With DFT-PBEsol, we obtain for the band of the antisymmetric Al-O stretch of O bonded to two Al and Hf (mixed with the skeletal bend at Hf bonded to Cl and three O; 3 modes per cell) at the reacting site after the step O-H* + (O)2HfCl2* → (O)3HfCl* + HCl (earlier: HfCl4 binds at O-H and loses Cl as HCl, then the grafted group loses Cl as HCl to another O-H) on hydroxylated α-Al2O3(0001) surface with 15.3 bridging OH groups per nm² (A_cell = 1.4 nm²) (remark: not checked against measurements; the product may have lower forms; less sure, as it couples to atoms that were held) an infrared intensity (per cell, field normal to the surface) of 9.9 km/mol.